DFT results

| crystal | system | method | remark | distance from C to its nearest bonded H neighbour [Å] | C-H bond length (max) [Å] | height relative to the topmost heavy atom of the surface before adsorption [Å] |
|---|---|---|---|---|---|---|
| α-cristobalite SiO₂(101) surface with 4.9 single silanol groups per nm² | C atom (in C16H36MgN4; bonded to 3 H and C; C-C 1.50 Å; one of 2 alike) of reacted bis(N,N'-diisopropylacetamidinato)magnesium (turned into C16H36MgN4 (with H2 from the slab, on O)), surface coverage 0.61 nm⁻² | r2SCAN+rVV10 | other products may be lower | 1.08 | 1.09 | 3.4 |